pristine (0001) facet of α-phase Al2O3, surface Al atom (bonded to 3 O, and to F of the adsorbate; 0.3 Å above the adsorbate-free surface's top heavy atom) beside intact adsorbed WF6, coverage = 0.73/nm2 by HSE06 ΔSCF on r2SCAN+rVV10 geometries (remark: its lab check passed, but had no case like this; partly dissociated, with a bond stretched by over 18%; at best metastable, as a reacted form is lower; a bond of the surface opens) => core-level Al 2p3/2 binding-energy shift (relative to the substrate's own line) 0.22 eV